lanthanum aluminum sulfide La$_3$AlS$_6$ (space group Cmc2$_1$) by HSE06 -> computed energy band gap 3.09 eV
tin oxide Sn$_2$O$_3$ (space group P2$_1$/c) by HSE06 -> computed energy band gap 2.63 eV
hafnium niobium oxide Hf$_7$NbO$_{16}$ (space group P1) by r2SCAN0 -> computed energy band gap 2.97 eV
ilmenite-type CuVO$_3$ (space group R$\bar{3}$) by DD-RSH-CAM with spin-orbit coupling -> computed energy band gap 1.63 eV
lithium titanium vanadium oxide Li$_4$Ti$_2$V$_3$O$_{10}$ (space group P$\bar{1}$) by r2SCAN+U -> computed energy band gap 0.86 eV
AuAl16Ti7O40 (space group Fmm2) by HSE06 -> computed energy band gap 1.90 eV
RuSb$_3$O$_7$ (space group C2) by r2SCAN+rVV10 -> computed energy band gap 0.14 eV
intermetallic La$_{13}$Ga$_2$ (space group P$\bar{1}$) by r2SCAN -> computed energy band gap 0.00 eV
Bi$_3$SbTe$_6$ (space group R$\bar{3}$m) by HSE06 -> computed energy band gap 0.71 eV
Sm3InS6 (space group Pnnm) by HSE06 (remark: 4f levels left out) -> computed energy band gap 1.75 eV
cesium indium fluoride CsInF$_3$ (space group Fm$\bar{3}$m) by r2SCAN -> computed energy band gap 3.33 eV
CuSi2P3 (space group Cc) by DD-r2SCANH with spin-orbit coupling -> computed energy band gap 0.90 eV
In$_2$SiTe$_6$ (space group C2/c) by r2SCAN+rVV10 -> computed energy band gap 0.87 eV
iron oxide Fe$_4$O$_5$ (space group Cmcm) by r2SCAN+U -> computed energy band gap 0.96 eV
titanium tin oxide Ti$_3$Sn$_2$O$_{10}$ (space group P4$_2$/mnm) by HSE06 -> computed energy band gap 3.48 eV
Li3Hg3Sn (space group Cmmm) by r2SCAN+rVV10 -> computed energy band gap 0.00 eV